CNNb2(11-20) slab (R-3m, No. 166), t_film = 4.7 Å; GGA-PBEsol; mean nearest-neighbour distance 2.133 Å; geometric slab thickness excluding atomic radii 3.167 Å; shortest interatomic contact 2.072 Å
AsKSn(10-10) slab (P63mc, No. 186), t_film = 10.7 Å; r²SCAN; mean nearest-neighbour distance 2.884 Å; geometric slab thickness excluding atomic radii 9.937 Å; shortest interatomic contact 2.641 Å
rutile GeO2(100) slab (P42/mnm, No. 136), t_film = 6.6 Å; GGA-PBEsol; mean nearest-neighbour distance 1.857 Å; geometric slab thickness excluding atomic radii 6.383 Å; shortest interatomic contact 1.833 Å
PW(11-20) slab (P-6m2, No. 187), t_film = 6.4 Å; GGA-PBEsol; mean nearest-neighbour distance 2.406 Å; geometric slab thickness excluding atomic radii 5.181 Å; shortest interatomic contact 2.364 Å
wurtzite AsGa(10-10) slab, t_film = 3.4 Å; LDA; mean nearest-neighbour distance 2.395 Å; geometric slab thickness excluding atomic radii 1.791 Å; shortest interatomic contact 2.395 Å
AgCu2Ni(100) slab (I-4m2, No. 119), t_film = 3.7 Å; r²SCAN; mean nearest-neighbour distance 2.467 Å; geometric slab thickness excluding atomic radii 2.619 Å; shortest interatomic contact 2.415 Å
CHfNNb(11-20) slab (R3m, No. 160), t_film = 9.4 Å; LDA; mean nearest-neighbour distance 2.128 Å; geometric slab thickness excluding atomic radii 7.885 Å; shortest interatomic contact 2.076 Å
AsPS6V2 (Cm, No. 8), nanosheet, 2-layer slab; PBE+D3(BJ); mean nearest-neighbour distance 2.228 Å; separation of the outermost nuclei along the surface normal 9.282 Å; average interlayer spacing 6.096 Å
HfZr2N3 (P-3m1), (10-10) surface, 11.1 Å film; GGA-PBEsol; mean nearest-neighbour distance 2.165 Å; geometric slab thickness excluding atomic radii 9.792 Å; shortest interatomic contact 2.028 Å
Pb2W(0001) slab (P6222, No. 180), t_film = 10.1 Å; GGA-PBEsol; mean nearest-neighbour distance 2.833 Å; geometric slab thickness excluding atomic radii 8.061 Å; shortest interatomic contact 2.703 Å
AsClFe2 (P4mm, No. 99), nanosheet, 2-layer slab; rev-vdW-DF2; mean nearest-neighbour distance 2.426 Å; separation of the outermost nuclei along the surface normal 9.517 Å; average interlayer spacing 6.066 Å
Al2As3In(11-20) slab (P3m1, No. 156), t_film = 6.2 Å; GGA-PBEsol; mean nearest-neighbour distance 2.476 Å; geometric slab thickness excluding atomic radii 4.871 Å; shortest interatomic contact 2.429 Å